DFT results

| Formula | Symmetry | System | Method | Mean interatomic distance between rubidium and its 13 nearest neighbouring atoms [Å] |
|---|---|---|---|---|
| CsRbCa2Y2Te6 | Amm2 | superlattice, 1/1 stacking | DFT-PBE | 4.291 |